Computed values

| compound | system | theory | remark | result |
|---|---|---|---|---|
| gaseous SiHFClI⁻ | doublet, anion of: chlorofluoroiodosilane | ωB97X-D3(BJ) | - | Hirshfeld spin population on the H atom 0.04; Hirshfeld spin population on the F atom 0.03; Hirshfeld spin population on the Cl atom 0.14; Hirshfeld spin population on the I atom 0.25 |
| gaseous CHFClBr⁻ | doublet, in loosely held pieces, anion of: bromochlorofluoromethane | ωB97X-D3(BJ) | - | Hirshfeld spin population on the H atom 0.04; Hirshfeld spin population on the F atom 0.11; Hirshfeld spin population on the Cl atom 0.15; Hirshfeld spin population on the Br atom 0.01 |
| gaseous Si(O)HBr⁺ | doublet, cation of: bromohydridooxosilicon | ωB97X-D3(BJ) | the ion is at best metastable | Hirshfeld spin population on the H atom 0.02; Hirshfeld spin population on the Br atom 0.04 |
| gaseous CHFBrI⁺ | doublet, rearranged, cation of: bromofluoroiodomethane | ωB97X-D3(BJ) | - | Hirshfeld spin population on the H atom 0.00; Hirshfeld spin population on the F atom 0.00; Hirshfeld spin population on the Br atom 0.34; Hirshfeld spin population on the I atom 0.65 |